First-principles data

Crystal; Space group; System; Functional; Result
InAlN2; P3m1, No. 156; +0.75% [0001] uniaxial strain; DFT (PBEsol); "strain energy 0.530 meV per atom; uniaxial tensile stress (negative in compression) 1.944 GPa"
Ba2HfZrO6; Fm-3m, No. 225; under biaxial strain of -1% in the (001) plane; r2SCAN meta-GGA; "strain energy 3.806 meV per atom; average of the two in-plane principal stresses (tension taken as positive) -3.967 GPa"
MgLa3Y2; P4/mmm; +1.5% uniaxial strain along [110]; MACE-MPA-0 (machine-learned potential); "strain energy 0.714 meV per atom; uniaxial tensile stress (negative in compression) 0.452 GPa"
CuAlS2; P63/mmc, No. 194; uniaxial [11-20] strain of +2.4%, laterally clamped; GAM; "strain energy 2.934 meV per atom; uniaxial tensile stress (negative in compression) 2.188 GPa"
Ag5BrI4; I4/mmm, No. 139; under biaxial strain of +1% in the (110) plane; CHGNet 0.3.0+D3(BJ) (machine-learned potential); "strain energy 0.632 meV per atom; average of the two in-plane principal stresses (tension taken as positive) 0.383 GPa"
kesterite Cu2ZnSnSe4; I-4, No. 82; under biaxial strain of -0.5% in the (100) plane; DFT (PBEsol); "strain energy 0.249 meV per atom; average of the two in-plane principal stresses (tension taken as positive) -0.358 GPa"
LaTiTaO6; P-31c; +1% biaxial strain in the (0001) plane; r2SCAN meta-GGA; "strain energy 2.650 meV per atom; average of the two in-plane principal stresses (tension taken as positive) 3.119 GPa"
Pd2Cl5F3; Cm, No. 8; -3.6% biaxial strain in (001), no Poisson relaxation; WC; "strain energy 17.05 meV per atom; average of the two in-plane principal stresses (tension taken as positive) -4.532 GPa"
Ba3HfZrTiO9; P3m1, No. 156; under biaxial strain of +1% in the (0001) plane; optB88-vdW; "strain energy 2.961 meV per atom; average of the two in-plane principal stresses (tension taken as positive) 3.281 GPa"
KSnFI2; P21/m, No. 11; under biaxial strain of -1.5% in the (001) plane; rVV10; "strain energy 1.241 meV per atom; average of the two in-plane principal stresses (tension taken as positive) -0.430 GPa"
Cd2Zn3SSe4; R3m, No. 160; under biaxial strain of -1.5% in the (11-20) plane; PET-OMat-S+D3(BJ) (machine-learned potential); "strain energy 3.416 meV per atom; average of the two in-plane principal stresses (tension taken as positive) -1.494 GPa"
gamma-CsPbI3; Pnma; -0.5% biaxial strain in the (001) plane; DFT (PBEsol); "strain energy 0.161 meV per atom; average of the two in-plane principal stresses (tension taken as positive) -0.121 GPa"